DFT results

| formula | space group | case | functional | remark | result |
|---|---|---|---|---|---|
| Cs2Tl2NiPdSe4 | Pmn21 | 2 + 2 superlattice | r²SCAN-L | doubtful | hole mass (harmonic mean over directions) 1.970 m_e |
| Cu4Ge2TeSSe4 | Cm, No. 8 | m/n superlattice, m = 1, n = 1 | DFT-r2SCAN | doubtful: the gap is so narrow that the bands may be inverted | hole mass (harmonic mean over directions) 0.622 m_e |
| Bi2Zn2CaBaH2 | Pm, No. 6 | m/n superlattice, m = 2, n = 2 | GLLB-SC | - | hole mass (harmonic mean over directions) 0.068 m_e |
| InNbO4 | Cmcm | - | PBEsol+U | - | hole mass (harmonic mean over directions) 1.401 m_e |
| Li2BaO2 | I41/amd, No. 141 | - | PBEsol+D3 | - | hole mass (harmonic mean over directions) 1.090 m_e |
| Ge2SeTe | Pm, No. 6 | - | mTASK | - | hole mass (harmonic mean over directions) 0.290 m_e |
| AlScAg2O4 | P2/m, No. 10 | m/n superlattice, m = 3, n = 3 | DFT-r2SCAN | - | hole mass (harmonic mean over directions) 1.468 m_e |
| sodium metasilicate | Cmc21, No. 36 | - | r²SCAN+rVV10 | doubtful | hole mass (harmonic mean over directions) 3.229 m_e |
| MgSrBa2Se2S2 | Pm, No. 6 | m/n superlattice, m = 1, n = 1 | DFT-r2SCAN | - | hole mass (harmonic mean over directions) 0.548 m_e |
| Cs2Au2TeSe | C2/m | 2 + 2 superlattice | DFT-r2SCAN | - | hole mass (harmonic mean over directions) 0.752 m_e |
| SrCaO2 | P-3m1 | 3 + 3 superlattice | DFT-r2SCAN | - | hole mass (harmonic mean over directions) 1.125 m_e; shear modulus (Hill average) 68.19 GPa; Young's modulus (Hill average) 167.8 GPa; Poisson's ratio (Hill average) 0.230; longitudinal speed of sound in a polycrystal 6.755 km/s; transverse speed of sound in a polycrystal 3.999 km/s |
| chalcopyrite magnesium silicon phosphide | I-42d, No. 122 | - | PBEsol+D3(BJ) | - | hole mass (harmonic mean over directions) 0.342 m_e |